Crystal; Symmetry; Functional; Mean Bader charge (Sc) [e]; Mean Bader charge (Mn) [e]; Mean Bader charge (Co) [e]
Sc3MnCo2; P4/mmm; DFT-r2SCAN; 1.40; -1.03; -1.59